At the r²SCAN level, Ag₂AsScSe₄ (#74) shows a modulus of rigidity (G) of 26.1 GPa, a Young's modulus of 69.7 GPa, a transverse contraction ratio of 0.34, a ρ_calc of 6.23 g/cm³, a bulk modulus −V(∂P/∂V) of 70.8 GPa and a universal elastic anisotropy (AU) of 0.07.

According to r²SCAN, CuGa₅Mg (#123) has an interband imaginary permittivity ε″ at 0.5 eV of 133, an interband imaginary permittivity ε″ at 0.75 eV of 84, an interband imaginary permittivity ε″ at 1 eV of 51, an interband imaginary permittivity ε″ at 1.25 eV of 39, an interband imaginary permittivity ε″ at 1.5 eV of 33 and an interband imaginary permittivity ε″ at 2 eV of 26.

At the r²SCAN level, AlGeMn (#62) shows a manganese electric field gradient (Vzz) of -3.05 ×10²¹ V/m², a Mn quadrupolar asymmetry parameter ηQ of 0.48, a magnitude of e²qQ/h at the Mn site of 24.3 MHz, a highest nuclear quadrupole resonance frequency of manganese of 7.01 MHz, an aluminum electric field gradient (Vzz) of 1.69 ×10²¹ V/m² and an Al quadrupolar asymmetry parameter ηQ of 0.17.

At the r²SCAN level, K3HoSi3O9 (Pmn21) shows a valence-band separation Ev1 − Ev2 of 0.00 eV.